Ir3Cu4Al3 (P2/m) / DFT (PBEsol) / Debye temperature from elastic constants: 325.3 K
Pd6Sn2Te (P-62m) / r2SCAN-L / density of states N(E) averaged over approximately EF ± 0.4 eV: 0.366 states/eV per atom
Rb4SbAsSn2H2 (Pm) / B1WC (remark: doubtful: it includes the strain energy of another functional's geometry) / energy of mixing ΔE_mix (reference states: Rb2SbSnH and Rb2AsSnH, both in space group P21/m): 5.780 meV atom⁻¹
MnRhNiGa (110) surface (F-43m), 6.2 Å slab / HSE03 / calculated bandgap: 0.00 eV
Pd13Si2 (100) surface (P-1), 9.7 Å slab / DFT (PBEsol) / density of states N(E) averaged over approximately EF ± 0.2 eV: 0.909 states/eV per atom
Hf3Zr3Al2C2 (Cm) / HSE12s / calculated bandgap: 0.00 eV
FePdSb4 (P2_1/c) / PET-OMat-S (machine-learned potential) / V/N: 22.2 Å³ per atom
BaCdAsF (100) surface (P4/nmm), 10.9 Å slab / hybrid DFT (HSE06) / calculated bandgap: 1.49 eV